rev-vdW-DF2 gives Sn2SeSC2N2F2 [Pmn21] an average volume per atom of 20.0 Å³/atom.
r2SCAN+D3(BJ) gives Hf2Zr2VSe10 [C2/m] an average volume per atom of 24.2 Å³/atom.
HSE06 hybrid DFT predicts that Mg4Cd6SeS3Te6 [C2] has an average volume per atom of 30.8 Å³/atom.
PET-OMat-S (machine-learned potential) gives HfTiNi2 [R-3m] an average volume per atom of 15.1 Å³/atom.